transition-state theory on rev-vdW-DF2//r2SCAN+rVV10 predicts that the reaction O-H* + ZnEt2 → O-ZnEt* + C2H6 (first ligand exchange) on trimethylsilylated α-cristobalite SiO2(101), with 2.4 OSiMe3 and 2.4 OH per nm² (cell area 1.63 nm²) (remark: r2SCAN+rVV10 missed its lab check on barriers) has a log10 of the gas-surface reaction rate per available site (s⁻¹) at a reactant partial pressure of 1 Torr and 100 °C of -4.0, a log10 of the gas-surface reaction rate per available site (s⁻¹) at a reactant partial pressure of 1 Torr and 200 °C of -3.3, a log10 of the gas-surface reaction rate per available site (s⁻¹) at a reactant partial pressure of 1 Torr and 300 °C of -2.9, a log10 of the gas-surface reaction rate per available site (s⁻¹) at a reactant partial pressure of 1 Torr and 400 °C of -2.5, a log_10 k(100 °C) for barrier crossing by the adsorbed reactant (k in s⁻¹) of 1.6 and a log_10 k(200 °C) for barrier crossing by the adsorbed reactant (k in s⁻¹) of 3.8.